Simulation summary

## K2Np2PuSe6 [C2/m]
r²SCAN+rVV10 results
spin polarisation of current: 100 %

## O6Pd2Rb3 [R-3]
r2SCAN meta-GGA results
spin polarisation of current: -100 %

## LaOPRh [P4/nmm]
r2SCAN meta-GGA results
spin polarisation of current: 24 %

## KAmSe4 [P4/nbm]
r²SCAN+rVV10 results
spin polarisation of current: 12 %

## K4PdO4 [I4/m]
r2SCAN meta-GGA results
spin polarisation of current: -100 %

## Tl3Np2VSe6 [C2/m]
r²SCAN+rVV10 results
spin polarisation of current: 100 %

## Cs3Mo6O38P10 [P-1]
r²SCAN+U results
spin polarisation of current: 100 %

## Eu4I3P2 [P-3m1]
r²SCAN+rVV10 results
spin polarisation of current: 100 %

## V3Br7Cl [P3m1]
r²SCAN+U+rVV10 results
spin polarisation of current: 100 %

## Cs2AgF4 [I4/mmm]
r2SCAN meta-GGA results
spin polarisation of current: -100 %